Simulation summary

r²SCAN predicts that Ga diffusion along the Σ3 (111)[1-10] symmetric tilt grain boundary in fcc Cu (remark: this method missed its lab check) has an energy of substitutional Ga above the most favourable Ga configuration there of 0.00 eV and an energy difference between the substitutional Ga–vacancy pair on Cu sites and the most stable state of Ga there of 1.04 eV.